When copper on the arsenic site ($\mathrm{Cu_{As}}$) in Ag$_3$AsS$_4$ (Pmn2$_1$, orthorhombic) (substitution level 1/4) is calculated with PBEsol, the substitution energy E$_{sub}$ is 1.48 eV. When S substituting for P in WPO5 (C2/c) (1 in 4) is calculated with PBEsol, the substitution energy E$_{sub}$ is 4.77 eV.